Q: What does rev-vdW-DF2 give for atomic B on the ferromagnetic Ni(100) surface (1.8 B atoms/nm², most stable site)?
A: The height of B relative to the top atomic plane of the clean surface is 0.52 angstrom, the closest boron–nickel contact distance is 1.90 angstrom, the partial charge on B from Bader analysis is 0.01 e and the change in the slab's total magnetization is -1.8 μB.

Task: estimate the rev-vdW-DF2 result for the Al-terminated NiAl(100) surface with one Al atom at 2.9 Å depth replaced by B.
Answer: height of B relative to the top atomic plane of the clean surface -3.36 angstrom, off-site displacement of B 0.56 angstrom, closest boron–nickel contact distance 2.11 angstrom, closest boron–aluminum contact distance 2.42 angstrom, partial charge on B from Bader analysis -0.26 e and maximal displacement magnitude among host atoms 0.67 angstrom